DFT results

Calculations on gaseous SiF2Br (name: bromodifluorosilyl radical) with ωB97M-V without VV10//ωB97X-D3(BJ) (remark: not checked against measurements) yield a mean static electronic polarizability of 7.24 Å³.
Calculations on gaseous B(CF3)2 (name: bis(trifluoromethyl)boron) with ωB97M-V without VV10//ωB97X-D3(BJ) (remark: not checked against measurements) yield a mean static electronic polarizability of 6.88 Å³.
With ωB97M-V without VV10//ωB97X-D3(BJ), we obtain for gaseous In(EtCp)Me2 (name: (ethylcyclopentadienyl)dimethylindium) (remark: not checked against measurements) a mean static electronic polarizability of 21.4 Å³.
With ωB97M-V without VV10//ωB97X-D3(BJ), we obtain for gaseous RuF3(OH) (name: trifluoro(hydroxo)ruthenium) (remark: not checked against measurements; a ground state's spin is unsure) a mean static electronic polarizability of 7.01 Å³.
With ωB97M-V without VV10//ωB97X-D3(BJ), we obtain for gaseous W(CO)4(CNMe) (name: tetracarbonyl(methyl isocyanide)tungsten) (remark: not checked against measurements) a mean static electronic polarizability of 23.5 Å³.
Calculations on gaseous ZrF4(py) (name: tetrafluoro(pyridine)zirconium) with ωB97M-V without VV10//ωB97X-D3(BJ) (remark: not checked against measurements) yield a mean static electronic polarizability of 14.7 Å³.
With ωB97M-V without VV10//ωB97X-D3(BJ), we obtain for gaseous GeMe3(StBu) (name: (tert-butanethiolato)trimethylgermane) (remark: not checked against measurements) a mean static electronic polarizability of 21.1 Å³.
Calculations on gaseous Mo(cod) (name: (1,5-cyclooctadiene)molybdenum) with ωB97M-V without VV10//ωB97X-D3(BJ) (remark: not checked against measurements) yield a mean static electronic polarizability of 20.1 Å³.
Calculations on gaseous MoF4 (name: molybdenum tetrafluoride) with ωB97M-V without VV10//ωB97X-D3(BJ) (remark: not checked against measurements) yield a mean static electronic polarizability of 5.59 Å³.
Calculations on gaseous SiBr3 (name: tribromosilyl radical) with ωB97M-V without VV10//ωB97X-D3(BJ) (remark: not checked against measurements) yield a mean static electronic polarizability of 14.0 Å³.
With ωB97M-V without VV10//ωB97X-D3(BJ), we obtain for gaseous TiMeCl (name: chloro(methyl)titanium) (remark: not checked against measurements) a mean static electronic polarizability of 11.3 Å³.
Calculations on gaseous Li(Me-amd) (name: (N,N'-dimethylacetamidinato)lithium) with ωB97M-V without VV10//ωB97X-D3(BJ) (remark: not checked against measurements) yield a mean static electronic polarizability of 11.8 Å³.
With ωB97M-V without VV10//ωB97X-D3(BJ), we obtain for gaseous AsH2Br (name: bromoarsine) (remark: not checked against measurements) a mean static electronic polarizability of 8.31 Å³.
With ωB97M-V without VV10//ωB97X-D3(BJ), we obtain for gaseous TiCl(NH3) (name: amminechlorotitanium) (remark: not checked against measurements; a ground state's spin is unsure) a mean static electronic polarizability of 15.9 Å³.
With ωB97M-V without VV10//ωB97X-D3(BJ), we obtain for gaseous SH(NMe2) (name: (dimethylamido)hydridosulfur) (remark: not checked against measurements) a mean static electronic polarizability of 8.66 Å³.
With ωB97M-V without VV10//ωB97X-D3(BJ), we obtain for gaseous Mo(dmae)2 (name: bis(2-dimethylaminoethoxo)molybdenum) (remark: not checked against measurements; a ground state's spin is unsure) a mean static electronic polarizability of 24.2 Å³.